Calculated properties

| Compound | Symmetry | Case | Functional | Remark | Result |
|---|---|---|---|---|---|
| cerium tritelluride | Cmcm | - | PBE+D3(BJ) | doubtful | average DOS within approximately ±0.2 eV of the Fermi level 1.637 states/eV per atom |
| BaIn₄ | I4/mmm | - | PBE | - | average DOS within approximately ±0.2 eV of the Fermi level 0.266 states/eV per atom |
| Ge₂Si | I4/mmm | 2D sheet, layer count 4 | r2SCAN | doubtful: the k-mesh, or the interpolation on it, may be too coarse | average DOS within approximately ±0.2 eV of the Fermi level 0.381 states/eV per atom |
| cobalt disilicide | - | (111)-cut slab, ~9 Å thick, outermost Si replaced by Ta | PBEsol | - | average DOS within approximately ±0.2 eV of the Fermi level 0.501 states/eV per atom |
| FeCoNi₂ | Pmmm | (110) slab, 4.0-Å-thick slab | PW91 | - | average DOS within approximately ±0.2 eV of the Fermi level 1.006 states/eV per atom; spin polarisation near the Fermi level -62.30 %; largest atomic spin magnetic moment 2.905 μ_B |
| CoPt₂Ni | Pmmm | (110) slab, 8.7-Å-thick slab | r2SCAN | - | average DOS within approximately ±0.2 eV of the Fermi level 0.854 states/eV per atom; spin polarisation near the Fermi level -49.79 %; largest atomic spin magnetic moment 2.200 μ_B |
| TaSnSe₄ | C2/m | 2D sheet, layer count 2 | r2SCAN+rVV10 | - | average DOS within approximately ±0.2 eV of the Fermi level 0.251 states/eV per atom |
| NiSi | Pmmn | (001) surface, 9.4 Å film | LDA | - | average DOS within approximately ±0.2 eV of the Fermi level 0.463 states/eV per atom |
| NaMoO₂ | R3̄m | (112̄0) slab, 8.5-Å-thick slab | LDA | - | average DOS within approximately ±0.2 eV of the Fermi level 0.383 states/eV per atom |
| ZrNbP | Pnma | (001) slab, 12.4-Å-thick slab | PBEsol | - | average DOS within approximately ±0.2 eV of the Fermi level 0.540 states/eV per atom |
| CoPd | P3̄m1 | (101̄0) slab, 9.1-Å-thick slab | PBE+rVV10L | - | average DOS within approximately ±0.2 eV of the Fermi level 1.030 states/eV per atom; spin polarisation near the Fermi level -63.35 %; largest atomic spin magnetic moment 1.895 μ_B |
| WGeSn | C2/m | (100) slab, 4.3-Å-thick slab | PBEsol | - | average DOS within approximately ±0.2 eV of the Fermi level 1.267 states/eV per atom |